Computed values

DSH run on Cu2AuInTiSe4 (space group #111) finished: calculated VBM–CBM gap = 2.2 eV
DFT-HSE06 run on Sr2Li2TiSe5 (space group #12) finished: calculated VBM–CBM gap = 1.0 eV
r2SCAN+SOC run on NbAl6 (space group #12) finished: calculated VBM–CBM gap = 0.0 eV
rVV10 run on ordered MoTe1.25S0.75 (space group #8), shear strain of +1.5% between the [001] and [010] directions finished: calculated VBM–CBM gap = 0.5 eV
DFT-r2SCAN run on TaNi7 (space group Fm-3m) finished: calculated VBM–CBM gap = 0.0 eV
DFT-HSE06 run on ZnSc2GeN4 (space group #121), using the ZnGa2GeN4 cell parameters finished: calculated VBM–CBM gap = 4.0 eV
DFT-HSE06 run on NiAgCu5 (space group #160) finished: calculated VBM–CBM gap = 0.0 eV
DFT-PBEsol run on Ca2CoCuO4 (space group Immm), Immm order with 50% unlike pairs finished: calculated VBM–CBM gap = 0.0 eV
HSE06+D3 run on Ca2Al2Te5 (space group #164), (0001)-plane biaxial strain: +0.8% finished: calculated VBM–CBM gap = 1.0 eV
DFT-r2SCAN run on HfZr2SiC4 (space group #156), pressurized to 2.5 GPa finished: calculated VBM–CBM gap = 1.0 eV
non-SCC DFTB+LJ (tight binding) run on C24H20O4 (space group #14), pressurized to 2 GPa finished: calculated VBM–CBM gap = 0.7 eV
TPSS run on cesium hexafluoroosmate(V) (space group #166), +1% axial strain in the [1-100] direction finished: calculated VBM–CBM gap = 1.8 eV